First-principles data

Formula	Space group	System	Method	Remark	Result
In₂Au₃Pd	C2/m	-	r2SCAN+SOC	-	density of states N(E) averaged over approximately EF ± 0.4 eV 0.304 states/eV per atom
BaAl2Ti2O8	P-3	(10-11) surface, 8.2 Å film	PBEsol	-	E_surf 0.78 J/m2
GaIn₂TeSe₂	Cm	two-dimensional crystal, 2 layers	rVV10	doubtful	CBM depth below vacuum 4.56 eV
LiCu2Si	Fm-3m	(110) surface, 6.0 Å film	rMS-RPBEl	doubtful: it includes the strain energy of another functional's geometry	E_surf 1.13 J/m2
AlGa₂Zr₆	P6̄2m	(101̄0) surface plane, 13.0 Å film	HSEsol	-	density of states N(E) averaged over approximately EF ± 0.2 eV 0.992 states/eV per atom
IrHfCa	P4/nmm	substitutional Ta impurity at the Hf site, 1 in 8	r2SCAN+SOC	-	density of states N(E) averaged over approximately EF ± 0.4 eV 0.842 states/eV per atom
ZnCo₂Y₆	Immm	substitutional Ta impurity at the Y site (13-fold site), 1 in 24	r2SCAN+SOC	doubtful: it includes the strain energy of another functional's geometry	substitution energy E_sub 1.08 eV
Ga3Al2P5	Imm2	(100) surface, 7.7 Å film	PBEsol	-	CBM depth below vacuum 4.32 eV
SnCu₂Sc₂	Cmmm	(110) surface plane, 11.8 Å film	HISS	-	theoretical energy gap 0.00 eV
HfCu₂SSe₂	C2/m	(001) surface plane, 6.6 Å film	HISS	-	theoretical energy gap 1.73 eV
AlTa₄Si	I422	-	PBEsol	without LO-TO splitting	top zone-centre optical mode 467 1/cm
IrCeSb	Pnma	(010) surface plane, 4.5 Å film	MS-B86bl	-	work function φ 2.70 eV
Ba4B2N4O	Cmce	Al substituting for B, 1 in 8	r2SCAN+rVV10	doubtful: it includes the strain energy of another functional's geometry	substitution energy E_sub 3.55 eV
W₃O₈	P2/c	substitutional Mo impurity at the W site (site 1 of 2), 1 in 12	r2SCAN+D3(BJ)-ATM	-	density of states N(E) averaged over approximately EF ± 0.4 eV 0.170 states/eV per atom; spin polarisation of the electronic states near the Fermi level 46.76 %; total spin moment per cell 1.999 μB; maximum site-projected spin moment 1.564 μB
SnCaTeO₆	P312	-	r2SCAN+D3(BJ)-ATM	-	me* 0.42 m_0
Cu₅AsSe₆	C2/m	-	r2SCAN	-	density of states N(E) averaged over approximately EF ± 0.4 eV 0.470 states/eV per atom
AlPtLi₂	F4̄3m	(110) surface plane, 12.7 Å film	HSE12s	-	work function φ 3.87 eV
CrTi₃N₄	R3̄m	-	PET-OMat-S (machine-learned potential)	-	elastic stiffness c44 158.1 GPa; polycrystalline Poisson's ratio ν (Hill average) 0.262; vL (polycrystal) 8.879 km/s; shear sound speed (polycrystalline) 5.045 km/s; θD from the mean sound velocity 791.5 K
Rh2Au3Zn4	P-3m1	neutral Rh-on-Au antisite (next to 6 Rh and 8 Zn), 36-atom cell	LDA	-	density of states N(E) averaged over approximately EF ± 0.4 eV 0.278 states/eV per atom
CuAg₃F₈	R3̄m	-	PBE0	-	theoretical max. energy gap near EF 2.684 eV; maximum site-projected spin moment 1.173 μB
Hf2PtSi3	Fmmm	-	r2SCAN	-	V/N 16.6 Å^3/atom
RbCu2VS4	Ama2	K substituting for Rb, 1 in 4	PBEsol	-	substitution energy E_sub 0.13 eV
CsKCd2Sb2	P-3m1	-	PBEsol	doubtful: the gap is so narrow that the bands may be crossed or inverted	theoretical minimum direct band gap 0.121 eV
Mo4SSe3Te4	P1	neutral Te vacancy (site 4 of 4), 24-atom cell, from the pure elements	rVV10	doubtful: it relaxed to a cell whose proportions differ from the given one's by over 8%	defect formation enthalpy ΔHf 1.97 eV
ZnHgMg₂S₄	P3m1	(112̄0) surface plane, 9.9 Å film	SG4	doubtful: it includes the strain energy of another functional's geometry	E_surf 0.39 J/m2
Y₂MgSe₃	-	(001) thin film, about 9 Å thick (on the ordered crystal's own axes), with Lu for the outermost Y	HSE06	-	theoretical energy gap 0.00 eV
Mn₃Rb₂Se₄	Ibam	neutral Mn-on-Rb antisite, 36-atom cell, from the pure elements	HSE06	not the ground state; doubtful: it includes the strain energy of another functional's geometry	defect formation enthalpy ΔHf 3.59 eV
CoCr₈	C2/m	-	MEAM (force field)	-	V/N 11.7 Å^3/atom
Al₃AuY₄	P4/mmm	-	PET-MAD-S 1.6 (machine-learned potential)	-	V/N 23.3 Å^3/atom
TlCdAsBr6	P312	(11-20) surface, 3.5 Å film	r2SCAN	-	E_surf 0.14 J/m2
Mn₂ScYCSi₂	Cm	(010) surface plane, 3.7 Å film	PBEsol	doubtful: this method may have relaxed the cell to another structure than the given one	work function φ 3.96 eV
LaBaSi₂	P2₁/m	substitutional Lu impurity at the Ba site, 1 in 8	HSE06	-	density of states N(E) averaged over approximately EF ± 0.4 eV 0.550 states/eV per atom